{"compound": "Lu3Si2N3O4", "space_group": "I-4m2", "method": "MACE-MPA-0 (machine-learned potential)", "remark": "without LO-TO splitting", "highest Γ-point phonon frequency [cm⁻¹]": 976}
{"compound": "Al₅N₂PAs₂", "space_group": "R3m", "method": "PET-OMat-S (machine-learned potential)", "E_f [eV/atom]": -0.51}
{"compound": "Al₆C₃Te₂S", "space_group": "C2", "method": "PET-OMat-S (machine-learned potential)", "polycrystalline transverse sound velocity [km/s]": 3.723, "Debye temperature from elastic constants [K]": 471.3}
{"compound": "Cd₂HgZn₃S₆", "space_group": "P3m1", "system": "-1% biaxial strain in the (10-10) plane", "method": "r2SCAN meta-GGA", "lowest ω_opt(Γ) (< 0 if imaginary) [cm⁻¹]": 21.58}
{"compound": "CdZn₃W₄O₁₆", "space_group": "P2", "method": "GGA-PBEsol", "static εr": 18.8}
{"compound": "Ge₂As₂Te₅", "space_group": "P3̄m1", "system": "-2.25% uniaxial strain along [11-20]", "method": "rVV10", "volume [Å³ per atom]": 28.8}
{"compound": "half-Heusler HfCoBi", "space_group": "F4̄3m", "method": "PET-OMAD-S (machine-learned potential)", "remark": "without LO-TO splitting", "highest Γ-point phonon frequency [cm⁻¹]": 217}
{"compound": "Y₂InSe", "space_group": "R3̄m", "method": "r2SCAN meta-GGA", "ρλ figure of merit for basal-plane transport [10⁻¹⁶ Ω m²]": 21.65, "ρλ along the c-axis [10⁻¹⁶ Ω m²]": 23.57}
{"compound": "Al₄N₂PSb", "space_group": "Pm", "system": "+1% uniaxial strain along [001]", "method": "GGA-PBEsol", "N(E) within ~0.2 eV of EF [states/eV per atom]": 0.123, "strain-induced change in total energy [meV/atom]": 0.611, "longitudinal stress in uniaxial tension (+) or compression (−) [GPa]": 1.157}
{"compound": "CdHfN₂", "space_group": "R3̄m", "system": "on the lattice of MgHfN2", "method": "GGA-PBEsol", "remark": "without LO-TO splitting", "highest Γ-point phonon frequency [cm⁻¹]": 692}
{"compound": "Ta₂AgPd₃", "space_group": "Pm", "method": "SevenNet-0 (machine-learned potential)", "remark": "doubtful: the cell and its end members may not have kept one structure", "enthalpy of mixing ΔH_mix from the Cmcm end members TaPd₂ and TaAg₂ [meV/atom]": 1.229}
{"compound": "CsNaPdO₂", "space_group": "C2/m", "method": "HSE06 hybrid DFT", "lowest ω_opt(Γ) (< 0 if imaginary) [cm⁻¹]": -56.92}
{"compound": "La4Pt", "space_group": "P2/m", "method": "GGA-PBEsol", "N(E) within ~0.2 eV of EF [states/eV per atom]": 1.387, "Hill-averaged shear modulus GH [GPa]": 8.53, "Hill-averaged Young's modulus [GPa]": 23.19, "VRH Poisson's ratio": 0.359, "longitudinal wave velocity of the polycrystalline aggregate [km/s]": 2.268, "polycrystalline transverse sound velocity [km/s]": 1.062}
{"compound": "Pb₅CdS₆", "space_group": "C2/m", "method": "GW (G₀W₀@r²SCAN)", "calculated direct band gap [eV]": 1.373}
{"compound": "Si₅C", "space_group": "P6̄m2", "method": "GFN1-xTB (tight binding)", "lowest ω_opt(Γ) (< 0 if imaginary) [cm⁻¹]": 58.37}
{"compound": "Zr₂TiAu", "space_group": "P4/mmm", "method": "HSE06 hybrid DFT", "volume [Å³ per atom]": 20.0}
{"compound": "BSi₂P", "space_group": "I4̄2d", "system": "at 4 GPa", "method": "HSE06 hybrid DFT", "calculated direct band gap [eV]": 0.875}
{"compound": "VMn₂", "space_group": "I4/mmm", "method": "r2SCAN meta-GGA", "E_f [eV/atom]": 0.13}
{"compound": "Sr₅Mg", "space_group": "P6̄2m", "method": "GGA-PBEsol", "theoretical density [g cm⁻³]": 2.782, "mean nearest-neighbour (NN) spacing [angstrom]": 3.935, "cell length a [angstrom]": 6.981, "cell length c [angstrom]": 6.538, "mean distance d_avg of the 12 nearest atoms from the Sr site [angstrom]": 4.028}
{"compound": "ZnHgSSe", "space_group": "Cc", "method": "MACE-MPA-0 (machine-learned potential)", "volume [Å³ per atom]": 25.1}
{"compound": "Hf₂NbS₃Te₃", "space_group": "P3m1", "method": "PBEsol+DMFT", "calculated VBM–CBM gap [eV]": 0.00}
{"compound": "MnGaAl2", "space_group": "I4/mmm", "method": "PET-OMat-S (machine-learned potential)", "E_f [eV/atom]": -0.18}
{"compound": "ZnSiN₂", "space_group": "R3̄m", "system": "+1.6% uniaxial strain along [0001]", "method": "GGA-PBEsol", "remark": "doubtful", "lattice thermal conductivity κL along c at 300 K [W m-1 K-1]": 4.058}
{"compound": "MgGaTlSe₂Te₂", "space_group": "C2", "system": "+1.5% shear strain between [001] and [010]", "method": "r2SCAN meta-GGA", "strain-induced change in total energy [meV/atom]": 0.419, "τ [GPa]": 0.288}